First-principles data

Q: What does r²SCAN give for t-phase ZrO2 (P42/nmc) with 12.5% Y (cation-site basis) and 3.12% compensating O vacancies (O-site basis) (σ = 0, single SQS configuration, Zr28Y4O62) (remark: the same calculation in r2SCAN+rVV10 missed its lab check)?
A: The direction-averaged clamped-strain static permittivity is 35.4, the lowest principal low-frequency permittivity at constant strain, electronic plus ionic is 29.6, the intermediate principal static dielectric constant at constant strain is 35.8 and the largest principal low-frequency dielectric constant, clamped (fixed strain) is 40.8.

Q: What does HSE06 give for a native Al interstitial in wurtzite aluminum nitride (q = +2, S = 1/2, approximately C_3v symmetry) (remark: this charge is never the stable one)?
A: The spin population summed over all Al atoms is 0.59 electrons and the spin population summed over all N atoms is 0.41 electrons.

Task: estimate the PBE0-D3(BJ)/SMD//B3LYP-D4 with no outer waters and a literature proton hydration energy result for the aqueous equilibrium [BiF2(H2O)5]⁺ ⇌ [BiF2(OH)(H2O)2] + 2 H2O + H⁺ (remark: the same calculation in ωB97M-V/SMD missed its lab check; the method's mean absolute error on like measurements is 4.1 log units).
Answer: −log Ka at 25 °C 0.8

Q: What does ωB97M-V//ωB97X-D3(BJ) give for the gas-phase dissociation GaMe3(CO)⁺ → GaMe2(CO) + CH3⁺ (remark: not checked against measurements)?
A: The E_diss at 0 K is 4.43 eV.

Task: estimate the LDA result for perovskite SrTiO3 with 1 Hf for Ti in 4 formula units ((111) film at -2% biaxial strain, space group P1, pseudocubic axes a ≤ b ≤ c, single domain at 0 K and fixed strain) (remark: the same calculation in r2SCAN+rVV10 missed its lab check; for one orientation of the dopants; seems to include a switch that may be irreversible; the cell is polar, so this may be a frozen ferroelectric's response; omits the quantum motion that keeps real SrTiO3 non-polar).
Answer: through-thickness large-signal dielectric constant κ for a ±1 MV/cm field swing 161, polarisation response to a 1 MV/cm field normal to the film, in the less polarisable sense 10.01 μC/cm² and capacitive energy density at 1 MV/cm (E ⊥ film plane, stiffer bias direction) 4.27 J/cm³

Task: estimate the LDA result for tetragonal (P42/nmc) ZrO2 (clamped to the polar phase's (111) plane at -3% biaxial strain, in its own lowest orientation) (remark: not checked against measurements; the tetragonal cell is distorted, and is tetragonal only on average).
Answer: shortest axis of the pseudocubic unit cell 5.022 Å, middle pseudocubic lattice parameter 5.046 Å and longest edge of the pseudocubic cell 5.118 Å

Task: estimate the ωB97X-D3(BJ) result for gaseous ReO3Br (name: bromotrioxorhenium).
Answer: center-to-ligand Re-O separation 1.686 Å, d(Re–Br) 2.372 Å, angle subtended at Re by Br and O 109 deg and angle subtended at Re by two O atoms 110 deg

Q: What does GGA-PBEsol give for a P interstitial in sinoite (disilicon dinitride oxide) (in the most stable geometry along its diffusion pathway) (remark: not checked against measurements)?
A: The V_rel (q = -1, EF = VBM) is 10.9 Å^3 and the relaxation volume in charge state -1 with the Fermi level at the conduction band minimum is 0.5 Å^3.

Q: What does B2GP-PLYP-D3(BJ)//ωB97X-D3(BJ) give for dissociative electron attachment to gas-phase LaCl2Br yielding Cl⁻ and LaClBr (remark: not checked against measurements)?
A: The 0 K thermochemical limit for the reaction is 1.72 eV.

Q: What does ωB97M(2) with measured sublimation enthalpies and rev-vdW-DF2's formation energy of the solid give for the reaction 3 Rh(acac)(CO)2(g) + 4 SiH3CH3(g) → Rh3Si4(s) + 3 CH3CCH(g) + 3 CH2CO(g) + 9 CO(g) + 12 H2(g) + CH3(g) (acac: acetylacetonate) (remark: the same calculation in ωB97M-V missed its lab check)?
A: The enthalpy change of the reaction at 298 K is 13.17 eV.

Q: What does PBEsol on HSE06 geometries give for Si substituting for Hf in ordered Hf0.5Zr0.5O2 (Pc) (polar orthorhombic phase, Hf and Zr in alternate (001) planes, charge -1, spin 1/2, about C1 symmetry, nucleus: Hf with 7 O at 2.11 to 2.26 Å, 3.28 Å from the atom with the most spin)?
A: The Voronoi atomic spin population ρ is 0.009 electrons.

Q: What does non-spin-polarized r²SCAN+rVV10//rev-vdW-DF2 in VASP give for the reaction RuO(dmpd)* → Ru(dmpd)* + O* on Ru(10-11) (dmpd: 2,4-dimethylpentadienyl) (remark: the same calculation in rev-vdW-DF2 missed its lab check; these minima needn't be the lowest)?
A: The activation barrier of the forward step, referenced to the local minimum just before the saddle point is 0.044 eV and the reverse barrier height measured from the first local minimum past the saddle point is 0.155 eV.

Q: What does scalar-relativistic LDA give for an isolated pair of neutral Cs and Hg atoms (lowest electronic state found, head-on collision, by centre-of-mass energy) (remark: not checked against measurements)?
A: The distance of closest approach r0 at E = 1 eV is 2.664 Å, the distance of closest approach r0 at E = 3 eV is 2.309 Å, the distance of closest approach r0 at E = 10 eV is 1.935 Å, the distance of closest approach r0 at E = 30 eV is 1.620 Å, the distance of closest approach r0 at E = 100 eV is 1.304 Å and the distance of closest approach r0 at E = 300 eV is 1.044 Å.

Task: estimate the collision-limit rate theory on PBE0-D3(BJ)//ωB97X-D3(BJ) result for the homogeneous gas reaction in which MoO2I2 and Al(CH3)2Cl swap ligands to yield MoO2ClI and Al(CH3)2I (remark: not checked against measurements; no saddle was found, and the real rate may be far lower).
Answer: log10 rate constant (upper bound, cm3 molecule-1 s-1, 100 °C, high-P limit) -11.1, log10 rate constant (upper bound, cm3 molecule-1 s-1, 200 °C, high-P limit) -10.7, log10 rate constant (upper bound, cm3 molecule-1 s-1, 300 °C, high-P limit) -10.4 and log10 rate constant (upper bound, cm3 molecule-1 s-1, 400 °C, high-P limit) -10.2

Task: estimate the DD-RSH-CAM result for Mg on Al's site in InAl7N8 (Cm) (an ordered alloy, on the 2a site with 4 N neighbours at a mean 1.91 Å) (remark: this method missed its lab check).
Answer: (0/−) level relative to the valence band maximum 1.12 eV and (0/−) level's depth below the conduction band minimum 4.10 eV

Q: What does r²SCAN ΔSCF on r²SCAN+rVV10 geometries give for an O atom (in C5H14InO; bonded to H, C and In; accepting an H bond from O, donating an H bond to O) of reacted InMe2(OiPr) (turned into C5H14InO (with H from the slab, on O)) on α-cristobalite SiO2(101) with 4.9 single silanols per nm² (coverage 0.61 per nm²) (remark: its lab check passed, but had no case like this; other products may be lower)?
A: The O 1s binding energy (referenced to the vacuum level of the adsorbate-free surface, calibrated to one measured line) is 538.90 eV, the O 1s BE shift from the substrate signal is 0.93 eV, the initial-state contribution to the substrate-referenced oxygen 1s binding-energy shift is 1.09 eV and the O 1s XPS shift due to final-state effects, measured from the substrate's own peak is -0.16 eV.

Task: estimate the RPBE result for interstitial H at the coincidence interface of C54 TiSi2(001) with Ta-terminated WC-type TaN(0001) (1 solute per 1.38 nm², 7:19 surface-cell coincidence, twist 4.2°, TaN strain -1.2% and -1.8%, axes set so that a < b < c) (remark: not checked against measurements; an idealized interface, with no sites tried inside the TaN).
Answer: lowest segregation energy relative to an interstitial site in bulk TiSi2 (negative = favored) -0.64 eV

Task: estimate the r²SCAN result for Si substituting for Ni at the Σ5 (210)[001] symmetric tilt grain boundary in CsCl-type NiAl (1.36 solute atoms per nm²) (remark: not checked against measurements).
Answer: segregation energy at the most favourable site relative to the corresponding bulk NiAl site, negative if bound -1.37 eV

Task: estimate the scalar-relativistic r²SCAN result for an isolated Mg⁰–Rb⁰ atom pair (different orbitals for different spins, lowest state found).
Answer: difference between the numbers of majority- and minority-spin electrons at 0.5 Å 1, difference between the numbers of majority- and minority-spin electrons at 0.6 Å 3, difference between the numbers of majority- and minority-spin electrons at 0.7 Å 3, difference between the numbers of majority- and minority-spin electrons at 0.8 Å 1, difference between the numbers of majority- and minority-spin electrons at 0.9 Å 1 and difference between the numbers of majority- and minority-spin electrons at 1 Å 1

Q: What does r²SCAN give for an O atom (bonded to 1 In and 3 Zn; 3.36 Å from the defect) at an O vacancy (charge 0; the missing O was bonded to 1 In and 3 Zn; nearest metals Zn at 1.5 Å, Zn at 1.7 Å, Zn at 1.8 Å, In at 2.3 Å and Zn at 3.3 Å) in amorphous In-Ga-Zn oxide (In:Ga:Zn = 1:1:4) (remark: not checked against measurements; a learned potential made the glass; with the core hole its sign may differ)?
A: The initial-state ΔBE(O 1s) vs. the O mean in the defect-free film is 0.25 eV and the defect-induced initial-state shift in the O 1s binding energy of the same atom is 0.01 eV.

Q: What does r²SCAN+rVV10 give for the reaction Si-N + H2 → Si-H + H-N of one molecule with one Si-N bond in a-Si3N4 (at one 1.66 Å bond selected for low transition-state and product energies, attacked Si coordinated by 4 N, leaving N by 2 Si, Si–N–Si angle 113°) (remark: not checked against measurements; a learned potential made the glass)?
A: The energy of the molecular precursor state relative to the gas-phase molecule plus the empty glass is 1.61 eV.

Q: What does optB88-vdW//rev-vdW-DF2 give for the (102) facet of RhSi (rhodium silicide) (Pnma) (outer planes as cut: Si/Rh/Si/Rh at depths of 0.0/0.1/0.4/0.9 Å, axes: 5.6 × 3.1 × 6.4 Å) (remark: not checked against measurements)?
A: The E_surf is 2.5 J/m2.

Q: What does rev-vdW-DF2 give for Ni_Al in Al3Ta(110) (Al termination, depth 5.3 Å)?
A: The Δz of Ni from the topmost clean-surface atoms (positive outward) is -5.39 Å, the off-center displacement of Ni is 0.05 Å, the r(Ni–nearest Al) is 2.58 Å, the r(Ni–nearest Ta) is 2.88 Å, the partial charge on Ni from Bader analysis is -1.09 e and the maximal displacement magnitude among host atoms is 0.17 Å.

Q: What does LAK on r²SCAN geometries give for a Zn atom (bonded to 4 O; to 3 O without the defect; 2.83 Å from the defect) at interstitial H (charge -1; as a hydroxyl; nearest metals Zn at 2.6 Å, Zn at 2.7 Å, Zn at 2.8 Å, In at 2.9 Å and In at 3.3 Å) in amorphous InGaZnO4 generated with a cooling rate of 270 K/ps (remark: such values missed their lab check; a learned potential made the glass; metals trap two of the electrons, and in HSE06 such forms are almost never as stable as charge +1; includes a lasting rearrangement of the glass)?
A: The zinc-67 quadrupolar coupling C_Q is -33.6 MHz.